Simulation summary

r2SCAN+rVV10 run on one He atom on free-standing graphene with a divacancy whose 4 rim atoms each carry one H finished: ZPE corr. at the pass-through TS vs. free gas = 0.093 eV
r2SCAN+rVV10 run on one Ar atom on free-standing graphene with a divacancy rebuilt as three pentagons and three heptagons (remark: bonds of the sheet break open; the path crosses beside the opening) finished: ZPE corr. at the pass-through TS vs. free gas = 0.069 eV